Computed values

We ran CCSD(T) with measured sublimation enthalpies and rev-vdW-DF2's formation energy of the solid on the reaction Ni(dmap)2(g) + 3 SiH2Cl2(g) → NiSi2(s) + CH3N(CH3)CH2C(CH3)O(g) + CH3CHCH2(g) + CH3NCH2(g) + SiCl2(g) + H2(g) + 4 HCl(g) + H2O(g) (dmap: 1-dimethylamino-2-propoxide) and found that its enthalpy of reaction at 298 K is 4.89 eV.

We ran ωB97M-V with measured sublimation enthalpies and rev-vdW-DF2's formation energy of the solid on the reaction MoCl5(g) + 39/4 SiH2I2(g) → MoSi2(s) + 5/4 SiCl4(g) + 13/2 SiHI3(g) + 13/2 H2(g) (remark: this method missed its lab check) and found that its enthalpy of reaction at 298 K is -6.76 eV.

We ran ωB97M-V with measured sublimation enthalpies on the reaction Ru(Me-amd)2(CO)2(g) + 1/2 CH3OH(g) → Ru(s) + 4 HCN(g) + 5/2 CO(g) + 4 CH4(g) (Me-amd: N,N'-dimethylacetamidinate) (remark: this method missed its lab check) and found that its enthalpy of reaction at 298 K is 3.22 eV.

We ran CCSD(T) with measured sublimation enthalpies on the reaction Ni(tmeda)Cl2(g) + 2 AlH3(N(CH3)3)(g) → Ni(s) + 2 AlCl(g) + 2 N(CH3)3(g) + 2 C2H2(g) + 2 HCN(g) + 8 H2(g) (tmeda: tetramethylethylenediamine) and found that its enthalpy of reaction at 298 K is 10.26 eV.

We ran CCSD(T) with measured sublimation enthalpies and rev-vdW-DF2's formation energy of the solid on the reaction 5 TiCl4(g) + 16 Si2Cl6(g) → Ti5Si3(s) + 29 SiCl4(g) and found that its enthalpy of reaction at 298 K is -3.37 eV.

When the reaction Co(iPr-amd)2(g) + 12 H2O2(g) → Co(s) + 12 CO2(g) + 4 HCN(g) + 27 H2(g) (iPr-amd: N,N'-diisopropylacetamidinate) is calculated with ωB97M-V with measured sublimation enthalpies (remark: this method missed its lab check), the enthalpy of reaction at 298 K is -23.72 eV.

When PtF$_6$(g) + 3/2 Si$_2$H$_6$(g) -> Pt(s) + 3 SiF$_2$(g) + 9/2 H$_2$(g) is calculated with CCSD(T) with measured sublimation enthalpies, the enthalpy of reaction at 298 K is -15.02 eV.

We ran ωB97M(2) with measured sublimation enthalpies on the reaction Rh(C2H4)2(acac)(g) + 7 NH3(g) → Rh(s) + 7 HCN(g) + 2 CO(g) + 29/2 H2(g) (acac: acetylacetonate) (remark: the same calculation in ωB97M-V missed its lab check) and found that its enthalpy of reaction at 298 K is 13.78 eV.

We ran CCSD(T) with measured sublimation enthalpies and rev-vdW-DF2's formation energy of the solid on the reaction 5 Ni(CH2CHCH2)Cp(g) + 13 Al(C2H5)3(g) → Ni5Al3(s) + 5 Al(C2H5)2Cp(g) + 5 Al(CH2CHCH2)(C2H5)2(g) + 19 C2H4(g) + 19/2 H2(g) and found that its enthalpy of reaction at 298 K is 8.08 eV.

When the reaction 3 Mo(N(CH3)2)4(g) + SiHCl3(g) → Mo3Si(s) + 12 CH3NCH2(g) + 5 H2(g) + 3 HCl(g) is calculated with ωB97M-V with measured sublimation enthalpies and rev-vdW-DF2's formation energy of the solid (remark: this method missed its lab check), the enthalpy of reaction at 298 K is 6.69 eV.

When the deposition of solid W from WF$_6$ vapor and 3/4 equiv of gaseous Si$_2$H$_6$ with 3/2 SiF$_4$ and 9/4 H$_2$ as gaseous byproducts is calculated with ωB97M-V with measured sublimation enthalpies (remark: this method missed its lab check), the enthalpy of reaction at 298 K is -6.42 eV.

We ran ωB97M(2) with measured sublimation enthalpies and rev-vdW-DF2's formation energy of the solid on the reaction Ti(CH3)2Cp2(g) + Si2H6(g) → TiSi2(s) + 2 CpH(g) + 1/2 C2H4(g) + 2 H2(g) + CH4(g) (remark: the same calculation in ωB97M-V missed its lab check) and found that its enthalpy of reaction at 298 K is -0.55 eV.

When the reaction Ru(C6H6)(chd)(g) + 3 [AlH(CH3)2]2(g) → RuAl6(s) + 2 C6H6(g) + H2(g) + 6 CH3(g) + 6 CH4(g) (chd: 1,3-cyclohexadiene) is calculated with ωB97M(2) with measured sublimation enthalpies and rev-vdW-DF2's formation energy of the solid (remark: the same calculation in ωB97M-V missed its lab check), the enthalpy of reaction at 298 K is 6.37 eV.

We ran ωB97M-V with measured sublimation enthalpies on the reaction Cu(hfac)(cod)(g) + 8 O3(g) + 5/2 H2(g) → Cu(s) + cod(g) + 5 CO2(g) + 8 O2(g) + 6 HF(g) (cod: 1,5-cyclooctadiene, hfac: hexafluoroacetylacetonate) (remark: this method missed its lab check) and found that its enthalpy of reaction at 298 K is -35.06 eV.

We ran CCSD(T) with measured sublimation enthalpies and rev-vdW-DF2's formation energy of the solid on the reaction 5 MoH2Cp2(g) + 3/2 Si2H6(g) → Mo5Si3(s) + 10 CpH(g) + 9/2 H2(g) and found that its enthalpy of reaction at 298 K is -4.43 eV.

We ran ωB97M-V with measured sublimation enthalpies and rev-vdW-DF2's formation energy of the solid on the reaction Ni(tmeda)Cl2(g) + 2 [Al(CH3)2Cl]2(g) → NiAl(s) + 3 Al(CH3)Cl2(g) + tmeda(g) + 5 CH3(g) (tmeda: tetramethylethylenediamine) (remark: this method missed its lab check) and found that its enthalpy of reaction at 298 K is 9.44 eV.